Simulation summary

hexagonal potassium lithium sulphate | r²SCAN (remark: signs depend on the cell's orientation) | ions' part of the Pockels coefficient (r33) -0.76 pm/V | ions' part of the Pockels coefficient (r51) 0.21 pm/V | ions' part of the Pockels coefficient (r13) 0.15 pm/V | ions' part of the Pockels coefficient (r41) -0.12 pm/V
LuNbO4 [P2/c] | r²SCAN | formation energy -3.4 eV/atom